According to r2SCAN, TaNb3N4 (C2) has an energy of mixing from NbN and TaN in the I41md structure of -2.657 meV/atom.